Simulation summary

trigonal C$_{5}$PbSi$_{4}$ (#156) was studied in GFN1-xTB (tight binding), where its harmonic mean of the directional hole effective masses equals 1.562 m0.

tetragonal AlN$_{2}$Y (#123) was studied in DFT (LDA), where its harmonic mean of the directional hole effective masses equals 0.230 m0.

monoclinic B$_{2}$GaN$_{2}$P (#8) was studied in rVV10, where its harmonic mean of the directional hole effective masses equals 1.300 m0.

Within DFT-PBEsol, LaTa3O9 (C2/m) (+1% uniaxial strain along [010]) (remark: doubtful) is found to have a harmonic mean of the directional hole effective masses of 1.625 m0.